First-principles data

Compound & Space group & Case & Theory & Remark & Theoretical electronic band gap [eV] \\
\hline
Se2Sn3Te4 & - & atomically thin sheet & PBE & doubtful: the gap is so narrow that the bands may be crossed or inverted & 0.08 \\
HfN2Ta(11-20) surface & P-6m2 & 7.6 Å thick film & PBE & - & 0.00 \\